Computed values

- bcc Mo(110) roughened by 0.25 monolayer of its own atoms on random lattice sites, mean of 2 realizations, slab cross-section 112 Å²: r²SCAN (remark: not checked against measurements) k∥-conserving fraction of electron reflection 0.32, electron band-switching probability on reflection 0.40
- C adsorbed on the Al-terminated (001) surface of θ-CuAl<sub>2</sub> (one atom per cell), lateral cell area of 144 Å²: r²SCAN (remark: not checked against measurements) k∥-conserving fraction of electron reflection 0.75, electron band-switching probability on reflection 0.26
- randomly deposited and annealed oxygen on BCC W(110) (surface density 7.9 atoms/nm²), mean of 2 realizations, slab cross-section 114 Å²: r²SCAN (remark: not checked against measurements) k∥-conserving fraction of electron reflection 0.43, electron band-switching probability on reflection 0.37
- Al-terminated (100) surface of CsCl-type RuAl with one Cl adatom per supercell, lateral cell area of 142 Å²: r²SCAN (remark: not checked against measurements; a wider cell would probably scatter more) k∥-conserving fraction of electron reflection 0.99, electron band-switching probability on reflection 0.03